Calculated properties

ML GeSe (structure type: SnS), with +1% biaxial strain applied, after relaxing an initially polar structure by r2SCAN+rVV10 (remark: not checked against measurements) -> shortest Ge–Se bond length for 5-coordinate Ge 2.52 Å, max. Ge-Se distance (Ge CN = 5) 3.50 Å